At the HISS level, neutral V(Ru) in Nb₆RuAu (Pm3̄, #200) (supercell of 32 atoms) shows a near-Fermi-level density of states (DOS, window half-width ≈ 0.4 eV) of 0.691 states/eV per atom.
At the BLYP level, the (010) surface plane of AlBN₂ (Pc, #7) (16.9 Å thick) (remark: doubtful: it includes the strain energy of another functional's geometry) shows a surface formation energy of 2.03 J/m².